Calculated properties

According to r2SCAN+rVV10, a (310) slab of sulvanite-type Cu3TaTe4 (remark: may be polar) has a specific surface energy of 0.72 J m⁻².

At the r2SCAN level, a (211) slab of MgZrO3 (space group I4/mcm) (remark: perhaps lowered by a distortion) shows a specific surface energy of 0.08 J m⁻².

At the r2SCAN+rVV10 level, a (12-32) slab of Cs4SrSn3Se9 (space group R3) (remark: perhaps lowered by a distortion) shows a specific surface energy of 0.45 J m⁻².

According to r2SCAN, a (100) slab of Li3YPt2 (space group C2/m) has a specific surface energy of 0.86 J m⁻².

According to r2SCAN+rVV10, a (100) slab of Cs2AgSbCl6 double perovskite (space group Fm-3m) has a specific surface energy of 0.27 J m⁻².

At the r2SCAN level, the (112) surface of Ca2Au3 (space group Immm) shows a specific surface energy of 0.73 J m⁻².

According to PBEsol, a (151) slab of Lu2NiIn2Sn4 (space group Cmmm) (nonmagnetic calculation) has a specific surface energy of 0.98 J m⁻².

According to r2SCAN, a (331) slab of Hf6Pd7Al16 (space group Fm-3m) has a specific surface energy of 1.80 J m⁻².

According to r2SCAN+rVV10, a (221) slab of Ac3AlSe6 (space group Cmc21) has a specific surface energy of 0.61 J m⁻².

At the r2SCAN level, a (110) slab of TiRuGa (space group I4mm) shows a specific surface energy of 1.19 J m⁻².

At the r2SCAN level, a (101) slab of Al2GeSe (space group I-42d) (remark: may be polar) shows a specific surface energy of 0.87 J m⁻².

According to r2SCAN, a (10-12) slab of Lu5Ga3 (space group P63/mcm) has a specific surface energy of 1.19 J m⁻².

According to r2SCAN+rVV10, a (111) slab of Sc2PtSi (space group Amm2) has a specific surface energy of 1.48 J m⁻².

At the r2SCAN level, the (110) surface of CaCu2O4 (space group I41/a) (remark: may be polar) shows a specific surface energy of 1.48 J m⁻².

At the r2SCAN level, a (213) slab of Nb5SiB2 T2 phase shows a specific surface energy of 2.88 J m⁻².

According to r2SCAN+rVV10, a (24-1) slab of LiSnTe2 (space group C2/c) has a specific surface energy of 0.37 J m⁻².